{"formula": "Al2PSb", "sg": "R3m", "case": "(11-20) surface, 16.6 Å film", "xc": "DFT (PBEsol)", "calculated band gap [eV]": 0.46}